Computed values

Within MACE-MPA-0 (machine-learned potential), ordered Hg0.25Zn0.75S0.5Se0.5 (space group Cm) (-1.5% uniaxial strain parallel to [100]) is found to have an energy relative to the unstrained cell of 1.254 meV/atom and a uniaxial stress, positive in tension of -1.131 GPa.